DFT results

According to r²SCAN, substitutional N on the O site (NO) in monoclinic ZrO2 (space group P21/c) (O site surrounded by 3 Zr atoms averaging 2.09 Å away, m_tot(q = +3) = 0 μB, m_tot(q = +2) = 1 μB, q = +2 not in its ground-state configuration) (remark: one charge is never the lowest (negative U); the spin is unsure; a lower electronic state was found; such values missed their lab check) has an energy released on relaxing charge state +3 from the equilibrium geometry of charge state +2 to its own of 1.42 eV. At the LAK on r2SCAN geometries level, an O atom (bonded to 1 Ga and 3 Zn; 3.36 Å from the defect) at an O vacancy holding one H (charge +1; as H on metal; the missing O was bonded to 1 Ga and 2 Zn; nearest metals Zn at 1.7 Å, Zn at 1.9 Å, Ga at 2.4 Å, Zn at 2.8 Å and Zn at 2.8 Å) in amorphous gallium-zinc oxide (1:5 Ga:Zn) (remark: such values missed their lab check; a learned potential made the glass) shows an electric quadrupole coupling constant C_Q of the O-17 nucleus of 1.68 MHz. At the HSE level, Si on Al's site next to Si on Al's site in θ-Al2O3 (space group C2/m) (charge -1, spin 1/2, on the Al site with 4 O at a mean 1.77 Å and the Al site with 6 O at a mean 1.93 Å, about Cs symmetry, nucleus: Al with 6 O at 1.82 to 2.05 Å, 4.78 Å from the atom with the most spin) (remark: this charge is never the stable one; the isotropic part lacks core polarization) shows a smallest-magnitude principal value of the ²⁷Al hyperfine tensor of 33.3 MHz, an intermediate-magnitude principal value of the ²⁷Al hyperfine tensor of 33.4 MHz and a largest-magnitude principal component of A(²⁷Al) of 38.7 MHz. According to DD-PBE0 on HSE06 geometries, a pair made of substitutional Li on the Al site and substitutional C on the N site (LiAl–CN) in wurtzite AlN (charge 0, spin 1/2, about Cs symmetry, nucleus: N with 1 C at 1.55 Å and 3 Al at 1.87 to 2.04 Å, 1.55 Å from the atom with the most spin) (remark: this charge is never the stable one) has an isotropic part of the nitrogen-14 hyperfine tensor of 0.69 MHz, a nitrogen-14 anisotropic hyperfine parameter (A∥ − a)/2 of 5.00 MHz, a CQ(¹⁴N) of 3.75 MHz and a site spin magnetisation (Voronoi-cell integration) of 0.087 electrons. At the r2SCAN+rVV10 level, Gd-substituted polar orthorhombic HfO2 with Gd on 6.25% of cation sites and 1.56% of the O sites vacant to compensate it (epitaxial constraint: polar phase (001), biaxial strain -3%, orientation of lowest energy for this phase, 1 SQS, Hf30Gd2O63) (remark: not checked against measurements) shows a total energy relative to the ferroelectric orthorhombic (Pca2_1) film of -63.1 meV per formula unit. At the HSE level, a pair made of substitutional Y on the Zr site and substitutional Ta on the Hf site (YZr–TaHf) in HfZrO4 (space group Pc) (polar orthorhombic phase, Hf and Zr in alternate (001) planes, charge +1, spin 1/2, about C1 symmetry, nucleus: O with 2 Hf at 2.11 to 2.16 Å, 1 Y at 2.38 Å and 1 O at 2.39 Å, with the most spin) (remark: a lower, rearranged state exists) shows a spin-up minus spin-down p occupation in the atom's PAW sphere of 0.556 electrons. At the ωB97M-V/C-PCM//B3LYP-D4 level, HF-induced splitting of Sn(OH)-OSnOH (SnO model cluster) at its Sn–O bond under aqueous conditions (with 3 extra explicit water molecules and 1 M etchant, route where the new group first attaches to the metal) (remark: this method missed its lab check; includes the metal's uptake of water; the metal may hold too few waters; forms with a further bridge, which can be much lower, were left out) shows a Gibbs energy change ΔG for forming the prereaction complex from the separated reactants at 25 °C of -98.3 kJ mol⁻¹, a Gibbs free energy of the first transition state (Sn-F bond formation) relative to the separated reactants at 25 °C of -91.9 kJ mol⁻¹, a Gibbs free energy change from the separated reactants to the bond-intact intermediate bearing a new non-water ligand on the metal center at 25 °C of -129.6 kJ mol⁻¹ and a relative free energy of the product complex (PC) at 25 °C, with the sum of the isolated reactants set to zero of -102.2 kJ mol⁻¹. At the HSE06 ΔSCF on r2SCAN+rVV10 geometries level, a C atom (in C12H29N3Ta; bonded to N and 3 C) of the adsorbed product of the step O-H* + Ta(NtBu)(NEt2)3 → O-Ta(NtBu)(NEt2)2* + HNEt2 on a-HfO2 with OH coverage of 6.7 nm⁻² (surface coverage 0.84 nm⁻²) (remark: not checked against measurements; one small patch, and a learned potential made the glass; the product may have lower forms) shows a core-level C 1s binding-energy shift (relative to C bonded to N and 3 C in gaseous Ta(NtBu)(NEt2)3) of -0.74 eV. At the r2SCAN+rVV10 on r2SCAN geometries level, cleavage through a sheet of P on Si sites in the (111) plane of Si (space group Fd-3m) (7.8 P per nm² or 1 per primitive cell of the plane, neutral cell, cut between atomic planes 2.36 Å apart) (remark: not checked against measurements) shows an E_seg per P atom (bulk → relaxed cleavage surface, negative values weaken cohesion) of -1.50 eV, a relative change in relaxed work of separation with respect to the pure crystal of -55.2 % and a Griffith work of fracture after relaxation (both fracture surfaces together) of 1.523 J m-2. At the r2SCAN+rVV10 level, a polar Pca2_1 ZrO2(001) slab between the Ti faces of two TiN(111) electrodes shorted together (8 cation planes thick, rock-salt TiN strained to fit the film, abrupt single-domain model, polarization counted from cubic fluorite, with 1/2 O removed and 1/2 N added for each outermost cation at its top interface, polarized away from the top interface, at the interface that the polarization points toward) (remark: not checked against measurements; the film reconstructed here) shows a film–electrode spacing, measured from the outermost cations to the first electrode plane of 2.60 angstrom, a vertical buckling in the electrode's terminating layer at the interface of 0.29 angstrom, an area-normalized Bader charge of the adjacent half-electrode of 5.71 e/nm², a mean Bader charge q_Bader of the film's outermost O of -1.42 e and a max. height of film O above the film's terminating cation layer of 1.53 angstrom. At the r2SCAN+rVV10//rev-vdW-DF2 level, the decomposition of surface-bound CF2O to surface-bound CFO and fluorine adatom on Pt(111) (remark: the same calculation in rev-vdW-DF2 missed its lab check) shows an activation energy (Ea) relative to the adsorbed reactant state of 0.11 eV and a transition-state energy referenced to the vapour-phase reactant of -0.20 eV. According to rev-vdW-DF2, AlI3 on η2-CuAl(001), Al/Cu termination, axes chosen so that b < c < a (remark: this method missed its lab check on binding energies) has a ΔG of adsorption at 200 °C and a pressure of 10 Pa, harmonic adsorbate model of -1.16 eV, a ΔG of adsorption at 300 °C and a pressure of 10 Pa, harmonic adsorbate model of -0.90 eV and a ΔG of adsorption at 400 °C and a pressure of 10 Pa, harmonic adsorbate model of -0.63 eV. According to LAK on r2SCAN geometries, a Zn atom (with a share of the trapped electrons; neighbours O at 1.95, 1.98 and 2.13 Å; nearest metal Zn at 2.42 Å; 4.72 Å from the defect) at interstitial H (charge -1; as a hydroxyl; nearest metals Zn at 2.6 Å, Zn at 2.7 Å, Zn at 2.9 Å, Ga at 3.0 Å and In at 3.2 Å) in a-InGaZnO (In:Ga:Zn = 1:3:6) (remark: such values missed their lab check; a learned potential made the glass; it may ionize in a larger cell; metals trap two of the electrons, and in HSE06 such forms are almost never as stable as charge +1) has a QCC C_Q for Zn-67 of 24.7 MHz and a η (EFG) of 0.42. According to r2SCAN ΔSCF on r2SCAN+rVV10 geometries, an O atom (in C12H29O4Zr; bonded to H, C and Zr; donating an H bond to O) of reacted Zr(OiPr)4 (turned into C12H29O4Zr (with H from the slab, on O)) on low-cristobalite SiO2 (101) facet terminated by single silanols at 4.9/nm² (surface coverage 0.61 nm⁻²) (remark: its lab check passed, but had no case like this; other products may be lower) has a binding energy Eb of the oxygen 1s level with respect to the vacuum level of the surface without adsorbates (calibrated to one measured line) of 538.35 eV, an O 1s binding energy shift relative to the substrate peak of 0.38 eV, an initial-state part of BE(O 1s) − BE(substrate O 1s) of 0.50 eV and a relaxation contribution to the O 1s chemical shift with respect to the substrate peak of -0.12 eV. According to HSE, substitutional Co on the Ti site (CoTi) in antiferrodistortive SrTiO3 (charge 0, spin 1/2, about C1 symmetry, nucleus: Ti with 6 O at 1.89 to 2.04 Å, 3.89 Å from the atom with the most spin) (remark: some of the distortion may be the host's own) has a site spin magnetisation (Voronoi-cell integration) of -0.002 electrons and a spin-up minus spin-down p occupation in the atom's PAW sphere of -0.002 electrons. According to one-shot HSE06 on r2SCAN+rVV10 orbitals and geometries, a freestanding (210)-oriented brookite (Pbca) TiO2 film 4 cation layers thick (indexed in a 9.2 × 5.4 × 5.1 Å basis, double-sided HF adsorption, 4 per side per 73 Å² cell) (remark: this method missed its lab check; sensitive to the arrangement of H; the k-mesh can miss a band edge) has an ionization energy from the bulk VBM averaged over both surfaces of 8.44 eV. At the BEEF-vdW on rescaled rev-vdW-DF2 geometries level, inward diffusion of H at the Si-terminated MnP-type RhSi(011) surface (with b < a < c, the weakest-bound member of an adsorbed layer of H at 10.1 atoms/nm² (8 per cell), the others staying on the surface, from the most stable site in the first 2.15 Å beneath the surface to the most stable site 2.15–4.3 Å beneath it) (remark: not checked against measurements) shows an overall activation energy (no ZPE) of 0.52 eV. At the r²SCAN level, decohesion at a (100) layer of platinum atoms substituting for titanium in TiN (space group Fm-3m) (Pt at 2.79 atoms per nm² = 1 per 4 primitive cells of the plane, no net charge, fracture between atomic planes spaced 2.12 Å, Ti+N-terminated on both sides) (remark: not checked against measurements) shows an E_seg per Pt atom (bulk → relaxed cleavage surface, negative values weaken cohesion) of -2.06 eV, a relative change in relaxed work of separation with respect to the pure crystal of -31.2 % and a Griffith work of fracture after relaxation (both fracture surfaces together) of 2.04 J m-2. According to r2SCAN-D4//ωB97X-D3(BJ), gas-phase ligand exchange between Ir(CH3)F5 and Al(CH3)3 to form Ir(CH3)2F4 and Al(CH3)2F (remark: not checked against measurements; DFT didn't confirm the whole path; strong spin-orbit coupling is left out) has a transition-state enthalpy at 298 K relative to the separated reactants, quartet path, step 2 of 2 of -240.7 kJ mol⁻¹. At the r²SCAN level, B on Ta's site in amorphous Cu50Ta50 (mean over sites) (remark: not checked against measurements; a learned potential made the glass; only 2 sites gave a value) shows an E_f of the substitutional defect relative to bulk B and bulk Ta of 0.61 eV. At the HSE06 on r2SCAN geometries level, a Zn atom (bonded to 5 O; 2.41 Å from the defect) at interstitial H (charge -1; as a hydroxyl; nearest metals Zn at 2.4 Å, Ga at 2.4 Å, In at 2.6 Å, In at 2.8 Å and Zn at 3.0 Å) in a-InGaZnO (In:Ga:Zn = 2:1:3) (remark: such values missed their lab check; a learned potential made the glass; metals trap two of the electrons, and in HSE06 such forms are almost never as stable as charge +1; the sign means little, as η is near 1) shows a QCC C_Q for Zn-67 of -26.1 MHz. According to r²SCAN, a Ga atom (bonded to 5 O; 3.89 Å from the defect) at interstitial H (charge -1; as H on metal; nearest metals Ga at 1.6 Å, Ga at 2.0 Å, Ga at 3.1 Å, Ga at 3.6 Å and Ga at 3.6 Å) in Ga2O3 in the amorphous phase (remark: such values missed their lab check; a learned potential made the glass; usually not the lowest form at this charge) has a nuclear quadrupole coupling constant C_Q of ⁷¹Ga of -29.3 MHz and a η (EFG) of 0.29. At the HSE06 ΔSCF level, a Ga atom (bonded to 3 N at 1.93 to 1.95 Å and 1 O at 1.94 Å; bonded to the added O; 1.6 Å into the Al0.25Ga0.75N from the interface at the N face (000-1) of Al0.25Ga0.75N) at an N dangling bond (backed by two Ga and one Al) with O in place of the N (charge 0; 1.2 Å into the Al0.25Ga0.75N from the interface at the N face (000-1) of Al0.25Ga0.75N) in a stack of Al2O3 on Al0.25Ga0.75N(0001) (remark: atoms' shifts narrowly missed their lab check; one small model of the interface; the glass has partly ordered) shows a Ga 2p core-level shift relative to the same atom in the defect-free structure of 0.26 eV. At the RPBE level, Sc at the Σ3 (110) twist grain boundary in bcc Mo (one solute atom per 0.84 nm²) (remark: only its sign in r2SCAN was checked against measurements) shows a solute-induced change in the work of separation per solute atom in the Rice-Wang model, lowest-energy site on either fracture surface (negative = embrittling) of -1.13 eV. According to RPBE//rev-vdW-DF2, splitting of HCOOH* into HCO* and OH* on the (211) face of rhodium with preadsorbed chlorine at 5.6 × 10¹⁴ cm⁻² (slab cell with a surface area of 1.07 nm²) (remark: not checked against measurements) has an energy of reaction with all species adsorbed separately of 0.58 eV. According to r²SCAN, a Zn atom (bonded to 4 O; 2.88 Å from the defect) at interstitial H (charge -1; as a hydroxyl; nearest metals Zn at 2.3 Å, Ga at 2.4 Å, Zn at 2.9 Å, Ga at 2.9 Å and Ga at 3.1 Å) in amorphous gallium-zinc oxide (2:1 Ga:Zn) (remark: not checked against measurements; a learned potential made the glass; metals trap two of the electrons; includes a lasting rearrangement of the glass; without the cell's charged background, about 0.2 eV higher per unit of positive charge; with the core hole its sign may differ) has an initial-state Zn 1s core-level binding energy shift relative to the Zn average in the defect-free film of 0.26 eV and a defect-induced initial-state shift in the Zn 1s binding energy of the same atom of -0.32 eV. At the r2SCAN on HSE06 geometries level, a pair made of substitutional Mg on the Ga site and substitutional Ca on the Ga site (MgGa–CaGa) in wurtzite GaN (charge 0, spin 1, about C1 symmetry, nucleus: Ga with 4 N at 1.92 to 1.95 Å, 1.93 Å from the atom with the most spin) shows a site spin magnetisation (Voronoi-cell integration) of -0.007 electrons. According to rev-vdW-DF2, SiH3Cl on Si-terminated C54 TiSi2(111) with 15.4 preadsorbed F atoms per nm² (slab cell with a surface area of 1.36 nm²) (remark: this method missed its lab check on clean surfaces; the surface itself rearranges; the layer rearranges into a lower form than its reference; the layer has a lower arrangement that the search missed; may include a further rebuilding of the surface) has an adsorption energy E_ads (negative = bound) of -0.26 eV. According to rev-vdW-DF2 with spin-orbit coupling, monolayer H-WTe2 on a polar monolayer of CuInP2S6 (√3×√3 on 1×1 cells, rotated by 30°, the polar layer strained to fit, the polar layer's dipole away from H-WTe2, which lies on its side without the Cu) (remark: not checked against measurements; rough, as the gap is nearly or fully closed) has a valence band offset (H-WTe2's edge minus the polar layer's) of 1.529 eV, a valence band edge of H-WTe2 relative to the vacuum below the polar layer of -4.474 eV and a conduction band edge of H-WTe2 relative to the vacuum below the polar layer of -3.629 eV. According to LAK on r2SCAN geometries, an O atom (bonded to 3 In and 1 Zn; 3.06 Å from the defect) at an O vacancy holding two H (charge +2; as one H on metal and a hydroxyl; the missing O was bonded to 1 In, 1 Ga and 1 Zn; nearest metals Zn at 1.9 Å, Ga at 1.9 Å, In at 2.3 Å, Ga at 3.3 Å and In at 3.7 Å) in amorphous In-Ga-Zn oxide (In:Ga:Zn = 3:2:1) (remark: such values missed their lab check; a learned potential made the glass; the sign means little, as η is near 1) has an electric quadrupole coupling constant C_Q of the O-17 nucleus of -1.91 MHz. According to r2SCAN+rVV10, Ni on Mo's site in 2H-MoSe2 (space group P63/mmc) has a nearest-neighbor Ni-Se distance (charge state -1) of 2.31 angstrom and a Ni displacement from the ideal lattice site, charge state -1 of 0.64 angstrom. According to r²SCAN, an O atom (bonded to 3 Ga; 2.34 Å from the defect) at an O vacancy holding one H (charge -1; as H on metal; the missing O was bonded to 2 Ga and 2 Zn; nearest metals Zn at 1.6 Å, Ga at 1.8 Å, Ga at 2.1 Å, Zn at 2.2 Å and Ga at 3.2 Å) in amorphous gallium-zinc oxide (5:1 Ga:Zn) (remark: such values missed their lab check; a learned potential made the glass; metals trap two of the electrons) has an electric quadrupole coupling constant C_Q of the O-17 nucleus of -5.69 MHz and a η (EFG) of 0.73.